Within PET-OMat-S (machine-learned potential), monoclinic Y<sub>2</sub>Cd<sub>3</sub>Si<sub>2</sub> in C2/m, no. 12 is found to have a bulk modulus of 66 GPa.
monoclinic ordered Ti<sub>3</sub>Te<sub>0.5</sub>S<sub>0.5</sub> in Pm, no. 6 was studied in PET-OMat-S (machine-learned potential), where its polycrystalline transverse sound velocity equals 2.825 km s⁻¹ and its θ<sub>D</sub>^el equals 367.6 K.
Within HISS, tetragonal CmSe<sub>2</sub> in P4/nmm, no. 129 is found to have a computed electronic band gap of 0.00 eV.
rhombohedral Sc<sub>2</sub>Al<sub>2</sub>GaN<sub>5</sub> in R-3m, no. 166 was studied in HSE06, where its computed direct gap E<sub>g</sub>,dir equals 3.464 eV, its Hill-averaged shear modulus G<sub>H</sub> equals 153.2 GPa, its Hill Young's modulus E<sub>H</sub> equals 379.9 GPa, its elastic stiffness constant C<sub>11</sub> equals 498.4 GPa, its elastic stiffness constant C<sub>12</sub> equals 139.8 GPa and its elastic stiffness constant C<sub>13</sub> equals 93.00 GPa.
MgCdSe2 in P-6m2 was studied in PBEsol, where its elastic stiffness constant C<sub>44</sub> equals 20.15 GPa, its Hill-averaged Poisson ratio equals 0.372, its aggregate compressional wave velocity V<sub>P</sub> equals 3.960 km s⁻¹, its polycrystalline transverse sound velocity equals 1.786 km s⁻¹ and its θ<sub>D</sub>^el equals 202.9 K.
orthorhombic HfO<sub>2</sub> in Pmn2<sub>1</sub>, no. 31 ([100]–[010] shear strain: +3.38%) was studied in HSE06, where its computed direct gap E<sub>g</sub>,dir equals 5.803 eV, its energy relative to the unstrained structure equals 3.640 meV/atom and its tangential stress equals 3.071 GPa. In experiments on unstrained HfO2 (phase not stated), the smallest direct gap is 5.9 eV.
Within r²SCAN+SOC, monoclinic Hf<sub>3</sub>Si<sub>5</sub>Ge in C2, no. 5 is found to have an enthalpy of formation of -0.45 eV atom⁻¹.
Within r²SCAN, trigonal Cs<sub>2</sub>NiTeO<sub>6</sub> in P-3m1, no. 164 (at a pressure of 4 GPa) is found to have a computed direct gap E<sub>g</sub>,dir of 1.945 eV.
tetragonal WZnGa<sub>2</sub> in I-4m2, no. 119 was studied in BEEF-vdW (remark: doubtful: differences from other cells or methods may come from unequal k-meshes, smearings or other settings), where its bulk modulus equals 142 GPa.
Y3ScGeBiSe2 in Pm (on the lattice of Y3ScGeBiTe2) was studied in MS-PBEl, where its computed electronic band gap equals 0.00 eV.
Within PBEsol+D3(BJ), rhombohedral RbNa<sub>2</sub>Cu<sub>3</sub>P<sub>2</sub> in R-3m, no. 166 (remark: doubtful: the gap is so narrow that the bands may be inverted) is found to have an average electron effective mass of 0.09 m0.
6R-TaSe<sub>2</sub> (ε_[11-20] = +0.5%, uniaxial) was studied in rVV10, where its D(E) averaged from about 0.2 eV below to about 0.2 eV above E<sub>F</sub> equals 0.667 states/eV per atom, its energy relative to the unstrained structure equals 0.211 meV/atom and its applied uniaxial stress (σ > 0 for tension) equals 0.612 GPa.
Within HSE06+D3, triclinic C<sub>8</sub>H<sub>7</sub>BrSe<sub>2</sub> in P-1, no. 2 is found to have an average electron effective mass of 2.32 m0.
Ti8MnWCo2 in C2/m was studied in vdW-DF-cx, where its D(E) averaged from about 0.4 eV below to about 0.4 eV above E<sub>F</sub> equals 1.349 states/eV per atom.
monoclinic Ga<sub>2</sub>As<sub>2</sub>Se<sub>3</sub>Te<sub>3</sub> in P2/m, no. 10 was studied in HSE06, where its computed electronic band gap equals 0.00 eV.
Within HSE06, hexagonal AlB<sub>2</sub> in P6/mmm, no. 191 (ε_[1-100] = +2%, uniaxial) is found to have a computed electronic band gap of 0.00 eV.
V3Te4Se2 in P3m1 was studied in optB86b-vdW, where its net magnetic moment μ equals 0.32 μ_B/atom.
Within SevenNet-l3i5 (machine-learned potential), trigonal Hf<sub>3</sub>TiC<sub>2</sub>O<sub>2</sub> in P-3m1, no. 164 is found to have an elastic stiffness constant C<sub>44</sub> of 19.09 GPa and a Hill-averaged Poisson ratio of 0.394.
orthorhombic AuBiOS in Cmme, no. 67 was studied in GAM, where its reflectance R at λ = 589 nm equals 34.45 %, its real part of the complex refractive index at 589 nm equals 3.665, its extinction coefficient at 589 nm equals 0.776, its real part of the complex refractive index at 193 nm equals 1.532 and its extinction coefficient at 193 nm equals 1.998.
Within PBEsol+D3, TeSbCl in P3m1 (remark: doubtful: it relaxed to a cell whose proportions differ from the given one's by over 8%) is found to have an enthalpy of formation of -0.61 eV atom⁻¹.
Within non-SCC DFTB+LJ (tight binding), 1T-MoS<sub>2</sub> (at a pressure of 2 GPa) is found to have a D(E) averaged from about 0.2 eV below to about 0.2 eV above E<sub>F</sub> of 0.403 states/eV per atom and an average band velocity magnitude at E<sub>F</sub> of 4.620 10⁵ m/s.
Within r²SCAN, tetragonal Nb<sub>2</sub>MoSi<sub>2</sub> in P4/mbm, no. 127 is found to have an enthalpy of formation of -0.60 eV atom⁻¹.
Within CHGNet 0.3.0 (machine-learned potential), triclinic Zn<sub>2</sub>Ge<sub>2</sub>PAs<sub>3</sub> in P1, no. 1 is found to have a V/N of 23.0 Å3/atom.
Within PBEsol, cubic CrGa<sub>12</sub> in Im-3, no. 204 is found to have a V/N of 16.1 Å3/atom.